compound & system & method & remark & ΔE$_{rxn}$ (species adsorbed separately) [eV] \\
\hline
reaction N2H4* → 2 NH2* on Ru(0001) precovered with 1.9 (EtCp) per nm² & surface cell area 1.59 nm² & r2SCAN+rVV10//rev-vdW-DF2 & not checked against measurements & -1.92 \\
the reaction AlH2Cl* → AlHCl* + H* on Mo(110) & - & rev-vdW-DF2 & this method puts whole depositions too far uphill & -0.25 \\